According to PBE+U, NiY<sub>2</sub>Eu (Pnma, No. 62) has a largest spin moment on one atom of 6.770 μB.
According to DFT-PBE, CoRu<sub>4</sub>SiP<sub>2</sub> (Pbam, No. 55) has a lattice constant a of 5.221 Å, a lattice constant b of 10.51 Å and a lattice constant c of 3.812 Å.
At the DFT (LDA) level, SbPbS2 (P63/mmc) (remark: without LO-TO splitting) shows a highest zone-center phonon of 316 cm⁻¹.
At the DFT-PBEsol level, ZrTaGe2Si2 (C2) shows a mean distance from the Ta site to its 14 nearest neighbours of 2.947 Å.